{"formula": "Mg2Pb5Se7", "sg": "P-1", "case": "Na substituting for Mg, 1 in 4", "xc": "hybrid DFT (HSE06)", "calculated widest gap near the Fermi level [eV]": 1.122, "calculated gap between filled and empty levels [eV]": 0.000}
{"formula": "AlZnNi4(100) surface", "sg": "C2/m, No. 12", "case": "7.6 Å film", "xc": "GAM", "remark": "doubtful: it includes the strain energy of another functional's geometry", "surface energy [J/m²]": 2.08}
{"formula": "TaAu5", "sg": "P-62m", "case": "(10-10) surface, 8.5 Å film", "xc": "r²SCAN+SOC", "remark": "doubtful: it includes the strain energy of another functional's geometry", "surface energy [J/m²]": 1.39}
{"formula": "Pt2VSe4Te2", "sg": "C2/m, No. 12", "case": "neutral interstitial Cu (Cu_i), 27-atom cell", "xc": "rVV10", "density of states within about 0.4 eV of the Fermi level [states/eV per atom]": 0.487, "spin polarisation near the Fermi level [%]": 40.66, "net spin moment of the cell [μB]": 4.918, "largest spin moment on one atom [μB]": 1.547}